Calculated properties

intermetallic NiRu3Ga4 [Pmmm] | the RPA on the bulk modulus (on r2SCAN's orbitals) | bulk modulus in the random-phase approximation 198 GPa
gallium telluride Ga3Te [R-3m] | the RPA on the bulk modulus (on r2SCAN's orbitals) | bulk modulus in the random-phase approximation 46.7 GPa
hafnium molybdenum nitride HfMoN [P4/nmm] | the RPA on the bulk modulus (on r2SCAN's orbitals) | bulk modulus in the random-phase approximation 269 GPa
Ti3GaC2 MAX phase | the RPA on the bulk modulus (on r2SCAN's orbitals) | bulk modulus in the random-phase approximation 169 GPa
ordered In0.25Al0.75N [Cm] | the RPA on the bulk modulus (on r2SCAN's orbitals) | bulk modulus in the random-phase approximation 185 GPa
HfCo2Si2 [I4/mmm] | the RPA on the bulk modulus (on r2SCAN's orbitals) | bulk modulus in the random-phase approximation 192 GPa
wurtzite InN [P6_3mc] | the RPA on the bulk modulus (on r2SCAN's orbitals) | bulk modulus in the random-phase approximation 141.2 GPa; vs experiment: bulk modulus = 126 GPa (wurtzite)
copper aluminum tin sulfide CuAlSnS4 [Imma] | the RPA on the bulk modulus (on r2SCAN's orbitals) | bulk modulus in the random-phase approximation 93.3 GPa
Ge3 Mg2 O8 [C2/m] | the RPA on the bulk modulus (on r2SCAN's orbitals) | bulk modulus in the random-phase approximation 164 GPa
nickel palladium phosphide Ni2PdP [Cmcm] | the RPA on the bulk modulus (on r2SCAN's orbitals) | bulk modulus in the random-phase approximation 194 GPa
potassium yttrium telluride KYTe2 [R-3m] | the RPA on the bulk modulus (on r2SCAN's orbitals) | bulk modulus in the random-phase approximation 33.4 GPa
magnesium indium gallium oxide MgInGaO4 [Imma] | the RPA on the bulk modulus (on r2SCAN's orbitals) | bulk modulus in the random-phase approximation 177.7 GPa